Crystal  Symmetry  Case  Method  Result
Pd7InSb2As2  #12  (100) facet, d_slab = 8.1 Å  PET-OMAD-S (machine-learned potential)  γ_surf 0.94 J/m^2
TaFe4Al3  P4/mmm  -  PET-OMat-S (machine-learned potential)  compression modulus 184 GPa
Au2Al  -  (001) film, about 11 Å thick, with Ag for the outermost Au  DFT-LDA  computed E_g 0.00 eV
Sc6PtTe2  P-62m  (10-10) surface, 20.1 Å film  DFT-LDA  average DOS within approximately ±0.2 eV of the Fermi level 1.212 states/eV per atom